## LaNiAs [P63/mmc]
GGA-PBEsol results
formation energy per atom: -1.1 eV/atom